According to r²SCAN, Ba2SrSi6 [P6/mmm] has an interband ε2 (0.5 eV) of 31, an interband ε2 (0.75 eV) of 43, an interband ε2 (1 eV) of 31, an interband ε2 (1.25 eV) of 12, an interband ε2 (1.5 eV) of 8.2 and an interband ε2 (2 eV) of 3.9.